Simulation summary

At the r²SCAN level, FeMn$_{15}$N$_{20}$V$_{4}$ [No. 83] shows a largest atomic moment of 3.47 μB, a magnetisation of 0.26 T, a size of the spin polarisation at Fermi level of 46 % and a lead of parallel spins over the best other order of -110 meV per magnetic atom.
According to r2SCAN+rVV10, IrO$_{7}$Sc$_{3}$ [No. 20] has a largest atomic moment of 0.83 μB, a magnetisation of 0.00 T and a lead of parallel spins over the best other order of -25 meV per magnetic atom.
According to r2SCAN+U, AcNiF6 [P-1] has a largest atomic moment of 0.92 μB, a magnetisation of 0.00 T and a lead of parallel spins over the best other order of -1 meV per magnetic atom.
According to r²SCAN, AlCaGd$_{2}$NaO$_{8}$Ti [No. 113] (remark: the magnetic order is undecided) has a largest atomic moment of 6.85 μB, a magnetisation of 0.00 T and a lead of parallel spins over the best other order of -2.5 meV per magnetic atom.
At the r2SCAN+rVV10 level, CrTe$_{3}$V$_{2}$ [No. 193] shows a largest atomic moment of 3.70 μB, a magnetisation of 0.34 T, a size of the spin polarisation at Fermi level of 100 % and a lead of parallel spins over the best other order of -85 meV per magnetic atom.
According to r²SCAN, Cl$_{16}$Li$_{31}$MnO$_{7}$P [No. 99] (remark: the magnetic order is undecided) has a largest atomic moment of 4.04 μB, a magnetisation of 0.07 T and a lead of parallel spins over the best other order of -1 meV per magnetic atom.
According to r²SCAN, Cr$_{2}$Mg$_{6}$O$_{24}$RhV$_{9}$ [No. 12] has a largest atomic moment of 2.36 μB, a magnetisation of 0.31 T and a lead of parallel spins over the best other order of -24 meV per magnetic atom.
At the r²SCAN level, C$_{3}$Cr$_{2}$N$_{6}$ [No. 167] shows a largest atomic moment of 2.48 μB, a magnetisation of 0.57 T and a lead of parallel spins over the best other order of 22 meV per magnetic atom.
At the r2SCAN+U+rVV10 level, Co$_{5}$Na$_{2}$O$_{10}$ [No. 2] shows a largest atomic moment of 1.03 μB, a magnetisation of 0.00 T and a lead of parallel spins over the best other order of -19 meV per magnetic atom.
According to r²SCAN, α-CoSn$_{3}$ has a largest atomic moment of 1.02 μB, a magnetisation of 0.00 T, a size of the spin polarisation at Fermi level of 0.00 % and a lead of parallel spins over the best other order of -30 meV per magnetic atom.
According to r2SCAN+U, FeO$_{12}$Si$_{5}$ [No. 3] (remark: the magnetic order is undecided) has a largest atomic moment of 3.31 μB, a magnetisation of 0.20 T and a lead of parallel spins over the best other order of 0.0 meV per magnetic atom.
At the r²SCAN level, LiMnO$_{6}$Ta$_{2}$ [No. 146] shows a largest atomic moment of 4.02 μB, a magnetisation of 0.42 T, a size of the spin polarisation at Fermi level of 89 % and a lead of parallel spins over the best other order of 20 meV per magnetic atom.
At the r²SCAN level, Y2Mn2B7C [Pmc2_1, no. 26] shows a largest atomic moment of 2.68 μB and a lead of parallel spins over the best other order of -5.8 meV per magnetic atom.
At the r2SCAN+rVV10 level, BiO$_{7}$Sr$_{4}$ [No. 4] (remark: the magnetic order is undecided) shows a largest atomic moment of 0.79 μB, a magnetisation of 0.06 T and a lead of parallel spins over the best other order of 0.0 meV per magnetic atom.
According to r²SCAN, CSe$_{2}$V$_{2}$ [No. 164] (remark: the magnetic order is undecided) has a largest atomic moment of 0.25 μB, a magnetisation of 0.00 T, a size of the spin polarisation at Fermi level of 0.00 % and a lead of parallel spins over the best other order of -2 meV per magnetic atom.
At the r²SCAN level, Au$_{2}$C$_{2}$TiV$_{2}$ [No. 166] shows a largest atomic moment of 0.48 μB, a magnetisation of 0.00 T, a size of the spin polarisation at Fermi level of 0.00 % and a lead of parallel spins over the best other order of -8 meV per magnetic atom.